Computed values

(101) surface of α-cristobalite SiO2 with a single-silanol density of 4.9 nm⁻², C atom (in C7H12NZr; bonded to H, 2 C and Zr; one of 5 alike) of the adsorbed product of the step O-Zr(C5H5)(NMe2)2* → O-ZrH(C5H5)(NMe2)* + MeN=CH2 (earlier: ZrCp(NMe2)3 binds at O-H and loses NMe2 as HNMe2), adsorbed at a surface density of 0.61 × 10¹⁴ per cm² by r2SCAN ΔSCF on r2SCAN+rVV10 geometries (remark: not checked against measurements; the product may have lower forms) → core-level C 1s binding-energy shift (relative to C bonded to H, 2 C and Zr in gaseous ZrCp(NMe2)3) 0.55 eV, initial-state part of the C 1s shift (relative to C bonded to H, 2 C and Zr in gaseous ZrCp(NMe2)3) 1.05 eV, final-state (screening) part of the C 1s shift (relative to C bonded to H, 2 C and Zr in gaseous ZrCp(NMe2)3) -0.50 eV
adsorbate-free Ru(0001), C atom (bonded to 3 C and Ru; one of 2 alike) of intact adsorbed Ru(EtCp)2, adsorbed at a surface density of 0.99 × 10¹⁴ per cm² by r2SCAN ΔSCF on r2SCAN+rVV10 geometries (remark: not checked against measurements; at best metastable, as a reacted form is lower; the hole is probably overscreened in this small cell; a charge-transfer final state, so the main line may lie higher) → core-level C 1s binding-energy shift (relative to C bonded to 3 C and Ru in gaseous Ru(EtCp)2, after adding the adsorbate-free surface's work function) 0.45 eV, final-state (screening) part of the C 1s shift (relative to C bonded to 3 C and Ru in gaseous Ru(EtCp)2, after adding the adsorbate-free surface's work function) -1.61 eV
a-HfO2 functionalized with OH at 6.7 groups/nm², C atom (in CH3; bonded to 3 H, and to O of the surface) of reacted CH2 (turned into CH3 (with H from the slab, on O)), adsorbed at a surface density of 0.84 × 10¹⁴ per cm² by HSE06 ΔSCF on r2SCAN+rVV10 geometries (remark: not checked against measurements; one small patch, and a learned potential made the glass; other products may be lower) → C 1s binding energy shift relative to C bonded to 4 H in gas-phase CH4 -0.26 eV